First-principles data

[HSE06 ΔSCF on r2SCAN geometries] a-InGaO (In:Ga = 1:1), O atom (of a hydroxyl; neighbours Ga at 1.92 Å (which has 4 O), In at 2.14 Å (5 O); H at 1.007 Å; 1.01 Å from the defect) at interstitial H (charge -1; as a hydroxyl; nearest metals Ga at 2.3 Å, Ga at 2.5 Å, In at 2.5 Å, In at 3.2 Å and In at 3.2 Å) (remark: a learned potential made the glass; metals trap two of the electrons, and in HSE06 such forms are almost never as stable as charge +1; includes a lasting rearrangement of the glass; without the cell's charged background, about 0.2 eV higher per unit of positive charge): ΔE_B(O 1s) with respect to the pristine-film O average = 0.82 eV
[ωB97M-V//ωB97X-D3(BJ)] intermediate species in the vapor-phase ligand exchange of IrCl3 with AlI3 producing IrCl2I and AlClI2, triplet, both the breaking and the forming bonds present (remark: not checked against measurements; strong spin-orbit coupling is left out): relative enthalpy at 298 K (vs. separated reactants) = -188.8 kJ/mol